orthorhombic Hf0.5Zr0.5O2(100) on amorphous SiO2, O vacancy (charge 0; 1.9 Å into the amorphous SiO2 from the interface; nearest its centre are Si at 1.2 Å, Si at 1.3 Å and O at 2.1 Å) in a stack
functional: PBEsol on HSE06 geometries
remark: atoms' shifts narrowly missed their lab check; one small model of the interface; the alloy is an ordered stand-in
defect-induced initial-state Si 2p core-level shift for one atom 1.2 Å from the defect center: 0.05 eV
defect-induced initial-state Si 2p core-level shift for one atom 1.3 Å from the defect center: -0.04 eV
defect-induced initial-state O 1s core-level shift for one atom 2.1 Å from the defect center: 0.18 eV
defect-induced initial-state O 1s core-level shift for one atom 2.3 Å from the defect center: 0.12 eV
defect-induced O 1s core-level binding energy shift (initial-state approximation, mean of 2 atoms at 2.5 Å from the defect centre): -0.01 eV
defect-induced initial-state O 1s core-level shift for one atom 2.6 Å from the defect center: 0.02 eV

CH4 adsorbed on Ni/Si-terminated NiSi(111) precovered with 5.2 CH3 per nm², 1.16 nm² cell
functional: rev-vdW-DF2
adsorbate C–H bond length: 1.10 angstrom

ZnInGaO₄ in R3m, Sb replacing Ga (Sb(Ga)), ordered host, 1×10²⁰ defects per cm³ in charge state 0
functional: HSE06 (partly with r2SCAN force constants) + T-matrix and Boltzmann transport
remark: the same calculation in r2SCAN missed its lab check; the real, disordered material conducts heat much less well
average phonon-defect scattering rate at 0.5 THz due to force-constant changes only: 0.070 ns⁻¹
average phonon-defect scattering rate at 1 THz due to force-constant changes only: 1.9 ns⁻¹
average phonon-defect scattering rate at 1.5 THz due to force-constant changes only: 41 ns⁻¹

zinc and silicon co-doped GaN, hexagonal BN-like polymorph with planarity enforced, 16.7% and 16.7% of cation sites respectively, film constrained in plane to the (0001) net of the wurtzite phase, equibiaxial strain -2%, alloy modeled by one Ga₃₂Zn₈Si₈N₄₈ SQS
functional: r2SCAN+rVV10
mean Bader net atomic charge on gallium: 1.67 e
mean Bader net atomic charge on zinc: 1.11 e
mean Bader net atomic charge on silicon: 3.15 e
mean Bader net atomic charge on nitrogen: -1.82 e

gas-phase dissociation AsCl2(hmds) → AsCl(hmds) + Cl, hmds: bis(trimethylsilyl)amido
functional: B2GP-PLYP-D3(BJ)//ωB97X-D3(BJ)
remark: not checked against measurements
BDE at 0 K: 3.19 eV

SiH3SiH2 adsorbed on Ru/Si-terminated CsCl-type RuSi(110) precovered with 6.2 CO per nm², 0.97 nm² cell
functional: rev-vdW-DF2
nearest-neighbour Si_ads–Ru_surf distance: 2.43 angstrom
nearest-neighbor distance from adsorbate Si to surface Si: 2.76 angstrom
nearest-neighbour H_ads–Ru_surf distance: 1.81 angstrom
longest intra-adsorbate Si-H bond length: 1.66 angstrom
Si-Si bond length of the adsorbed species: 2.36 angstrom

Mn on the Ru site at the coincidence interface between RuAl(110) and Ta-terminated TaN(0001) in the WC structure, substituting on the most compressed Ru site, one solute atom per 1.51 nm², matched at 6:10 surface cells, rotated by 24.7°, TaN strained by 1.6% and -0.5%
functional: r²SCAN
remark: not checked against measurements; an idealized interface, with no sites tried inside the TaN
E_seg vs. substitutional solute in bulk RuAl (E_seg < 0: segregation favored): 0.47 eV

W at the Sc site of the Σ3 (112) symmetric tilt grain boundary about [11̄0] in L1₂ Al₃Sc, number of solute atoms per unit GB area = 1.22 nm⁻²
functional: r²SCAN
nearest-neighbor W-Al distance (shortest): 2.66 angstrom
Bader charge on the tungsten solute: -3.63 e
grain boundary expansion relative to the clean boundary, measured along the boundary normal: -0.10 angstrom

amorphous phase of In-Ga-Zn-O with 2:1:3 cation stoichiometry, Ga atom (neighbours O at 1.82, 1.84, 1.86 and 1.89 Å; nearest metal Zn at 2.94 Å), melt-quench model no. 3, without defects
functional: r2SCAN ΔSCF
remark: not checked against measurements; a learned potential made the glass
Ga 2p binding energy relative to the average for gallium in the defect-free film: 0.32 eV

Si–Si bond rupture in aqueous medium with HF as the etching species (silicon represented by the cluster Si(SiH₃)(OH)₂–SiH₃), 4 additional explicit water molecules, 1 M etchant, associative mechanism
functional: ωB97M-V/SMD//B3LYP-D4
remark: this method missed its lab check
activation free energy at 25 °C (largest rise from the reactants or any earlier minimum): 68.2 kJ mol⁻¹
log10 of the pseudo-first-order Eyring rate constant per bond in s⁻¹ at 25 °C and 1 mol/L etchant: 0.8
log10 of the bimolecular Eyring rate constant per bond (L mol⁻¹ s⁻¹, 25 °C, dilute limit): 0.8

α-cristobalite SiO₂(101) surface with 4.9 single silanol groups per nm², C atom (in a molecule with no bond to the surface; bonded to 3 H and Si; one of 3 alike) of intact adsorbed SiMe3(OMe), surface coverage 0.61 nm⁻²
functional: HSE06 ΔSCF on r2SCAN+rVV10 geometries
remark: not checked against measurements
C 1s CLS relative to the C bound to 3 H and Si in gas-phase SiMe3(OMe): -0.04 eV

amorphous phase of In-Ga-Zn-O with 1:1:2 cation stoichiometry, O atom (bonded to 1 In and 2 Ga; 2.67 Å from the defect) at an O vacancy with one H 3.1 Å away (charge -1; as H on metal; the missing O was bonded to 2 Ga and 1 Zn; the metals nearest to the vacant site are In at 1.8 Å, Zn at 2.1 Å, Ga at 2.7 Å, In at 3.0 Å and Ga at 3.1 Å)
functional: HSE06 on r2SCAN geometries
remark: such values missed their lab check; a learned potential made the glass; it may ionize in a larger cell; metals trap two of the electrons, and in HSE06 such forms are almost never as stable as charge +1
¹⁷O quadrupolar coupling constant C_Q: 6.03 MHz

gas-phase dissociative electron attachment e⁻ + Hf(NMe2)3(OAc) → Hf(NMe2)3 + OAc⁻
functional: r2SCAN-D4//ωB97X-D3(BJ)
remark: not checked against measurements
thermochemical threshold Eth(0 K): 2.62 eV

monoclinic HfO₂ in P2₁/c, Y replacing Hf adjacent to Li in an interstitial position (Y(Hf)–Liᵢ), charge +1, spin 1/2, about C1 symmetry, nucleus: Y with 7 O at 2.16 to 2.35 Å, part of the defect, 2.28 Å from the atom with the most spin
functional: DD-PBE0 on HSE06 geometries
remark: a lower, rearranged state exists; the isotropic part lacks core polarization
⁸⁹Y Fermi contact coupling a_iso: 3.65 MHz
⁸⁹Y uniaxial hyperfine constant (A∥ − a_iso)/2: -0.28 MHz

near-interface N vacancy in Si₃N₄/GaN(11̄00), 4.4 Å inside the GaN layer from interface no. 2, 4-fold Ga coordination
functional: TASK
remark: one site in one model; the same calculation in HSE06 missed its lab check
energy of the +1/0 transition level relative to the valence-band edge of GaN: 2.60 eV
energy of the 0/-1 transition level relative to the valence-band edge of GaN: 2.66 eV

HfC in Fm3̄m, Ga replacing C (Ga(C))
functional: PBEsol on r2SCAN geometries
remark: not checked against measurements
solution energy of Ga relative to bulk Ga and diamond: 3.68 eV